Task: estimate the rev-vdW-DF2 result for Ir(cyclo[C(CHCH3)CHCHCHCH])(chd) adsorbed on Ir(111) (chd: 1,3-cyclohexadiene).
Answer: nearest-neighbor distance from adsorbate Ir to surface Ir 2.46 angstrom, shortest adsorbate-to-substrate C–Ir bond distance 2.10 angstrom, length of the longest C-C bond within the adsorbed species 1.53 angstrom and longest Ir–C bond in the adsorbed species 2.27 angstrom